Bi4Sb3As (R3m, #160) / PBEsol / energy of mixing from BiSb and BiAs in the R3m structure: 16.62 meV/atom
Bi2SbAs (Pm) / RPBE+D3 (remark: doubtful: it includes the strain energy of another functional's geometry) / energy of mixing from BiSb and BiAs in the R3m structure: 21.07 meV/atom